Simulation summary

crystal  symmetry  method  cell volume per atom [Å³/atom]
LiLu5S8  P-1  r2SCAN  22.7
Zr3N3ICl3  C2/m  r2SCAN+rVV10  22.3
Tl₃SbTeSe₂  Cm, No. 8  r2SCAN+rVV10  32.2
Rb₄N₅(N₃)I₂  Pmm2, No. 25  r2SCAN+rVV10  25.5